Simulation summary

compound  system  method  remark  In 3d core-level shift (CLS) from the mean In binding energy in the pristine film [eV]
a-InGaZnO$_{4}$  In atom (with a share of the trapped electrons; neighbours O at 2.20, 2.26, 2.30 and 2.33 Å; nearest metal Zn at 2.67 Å; 1.78 Å from the defect) at an O vacancy holding one H (charge -1; as H on metal; the missing O was bonded to 1 In, 1 Ga and 1 Zn; nearest metals In at 1.8 Å, Zn at 1.9 Å, Ga at 2.1 Å, In at 2.7 Å and In at 3.5 Å)  LAK ΔSCF on r2SCAN geometries  not checked against measurements; a learned potential made the glass; it may ionize in a larger cell; metals trap two of the electrons, and in HSE06 such forms are almost never as stable as charge +1; without the cell's charged background, about 0.2 eV higher per unit of positive charge  -0.29